{"formula": "Be₂Hg₂ZnTe₅", "sg": "I-4m2, No. 119", "xc": "DFT-r2SCAN", "hole mass (harmonic mean over directions) [m_e]": 0.210}
{"formula": "SrCaCu4O4", "sg": "I-4m2", "xc": "DFT-r2SCAN", "hole mass (harmonic mean over directions) [m_e]": 0.717}
{"formula": "C₇H₈P₄Te", "sg": "P2₁, No. 4", "xc": "r2SCAN+D3(BJ)", "hole mass (harmonic mean over directions) [m_e]": 0.706}
{"formula": "C₆Al₂Cl₁₀N₂S₄", "sg": "P-1, No. 2", "case": "at 1 gigapascals", "xc": "r2SCAN+D3(BJ)", "remark": "doubtful", "hole mass (harmonic mean over directions) [m_e]": 3.022}
{"formula": "C₁₈H₄I₄N₄S₄", "sg": "P-1, No. 2", "case": "at 6 gigapascals", "xc": "MS1", "hole mass (harmonic mean over directions) [m_e]": 1.123}
{"formula": "Ca₄PdS₆", "sg": "R-3c, No. 167", "xc": "DFT (LDA)", "remark": "doubtful", "hole mass (harmonic mean over directions) [m_e]": 0.639}
{"formula": "C7H6N4O", "sg": "P-1", "xc": "rVV10", "remark": "doubtful", "hole mass (harmonic mean over directions) [m_e]": 4.402}
{"formula": "C₈H₅ClP₄", "sg": "P-1, No. 2", "xc": "r2SCAN+D3(BJ)", "hole mass (harmonic mean over directions) [m_e]": 2.052}
{"formula": "Ga₂SeTe₂", "sg": "Imm2, No. 44", "case": "+2.25% [100] uniaxial strain", "xc": "DFT-PBEsol", "remark": "doubtful", "hole mass (harmonic mean over directions) [m_e]": 0.279}
{"formula": "Y₃Sc₂AlN₆", "sg": "Pmm2, No. 25", "xc": "MVS", "hole mass (harmonic mean over directions) [m_e]": 0.388}
{"formula": "Sb₂S₂Se", "sg": "R3m, No. 160", "xc": "vdW-DF", "remark": "doubtful", "hole mass (harmonic mean over directions) [m_e]": 0.842}
{"formula": "LiTiRhGe", "sg": "F-43m, No. 216", "case": "with the lattice vectors of LiHfRhGe", "xc": "DFT (LDA)", "remark": "doubtful", "hole mass (harmonic mean over directions) [m_e]": 1.099}